DFT results

Si2H6 adsorbed on Mo(110) already carrying 3.6 Br adatoms per square nanometre, cell cross-section 1.12 nm^2 | rev-vdW-DF2 (remark: an adsorbate has partly split; it may split as it lands) | intra-adsorbate Si–Si bond length: 2.93 angstrom